Formula; Space group; System; Method; Remark; Result; measured
HgMn2SSe2; Imm2; -; PBE; -; largest local spin magnetic moment μ_spin 4.337 μB; -
SiC; P-6m2; -; PBEsol; -; formation energy per atom 0.96 eV atom⁻¹; SiC (3C, F-43m): formation enthalpy = -62.7 kJ/mol (298 K)
Ga5AlP6; Pm; +1.5% biaxial strain in the (001) plane; PBEsol; -; volume 20.6 Å^3/atom; -
MnZn4; Im-3m; -; PBE; not the ground state; magnetization M 0.00 μB per atom; -
YScO3; I4/mcm; -; r2SCAN; -; formation energy per atom -3.67 eV atom⁻¹; -
Cr2SiO4; Fddd; +3% uniaxial strain along [001]; PBE; -; magnetization M 0.00 μB per atom; -
CdZnO2; P3m1; -; PBEsol; -; volume 13.9 Å^3/atom; -
Cs2AgAlF6; Fm-3m; -; PBEsol; -; "cell length a 8.646 Å; density 5.289 g/cm³; nearest-neighbor distance averaged over all atoms 2.149 Å"; a = 8.729 Å (cubic elpasolite, high-pressure form)
FeP2S4; Pnma; at 3 GPa; PBEsol; doubtful: the gap is so narrow that the bands may be inverted; effective mass of electrons 0.49 mₑ; -
RhPt2Pd2Au3; P2/m; -; PET-OMat-S (machine-learned potential); -; volume 16.1 Å^3/atom; -
tetragonal BiFeO3; -; +1.6% biaxial strain in the (001) plane; rev-vdW-DF2; -; "cell length a 3.774 Å; lattice parameter c 4.645 Å; density 7.851 g/cm³; nearest-neighbor distance averaged over all atoms 2.000 Å; shortest bond length from Fe to its first coordination sphere 1.848 Å; longest Fe bond length in the first coordination shell 1.984 Å"; unstrained BiFeO3 (perovskite, R3c): density = 8.331 g/cm³ (from unit-cell volume)
ordered MgS0.5Se0.5; R-3m; -; PBEsol; -; "cell length a 3.759 Å; lattice parameter c 18.42 Å; density 3.527 g/cm³; nearest-neighbor distance averaged over all atoms 2.641 Å; shortest bond length from Mg to its first coordination sphere 2.624 Å; longest Mg bond length in the first coordination shell 2.694 Å"; -